First-principles data

| Compound | Symmetry | Method | B0 [GPa] |
|---|---|---|---|
| Cr3Mo2WB6 | C2 | PBEsol | 326 |
| Cs2SCl4IBr | I4mm | PET-MAD-S 1.6 (machine-learned potential) | 11 |
| trigonal CaZnO2 | P3_121 | MACE-MPA-0 (machine-learned potential) | 97 |
| Ti2NiPtGe2 | P-4m2 | r2SCAN | 162 |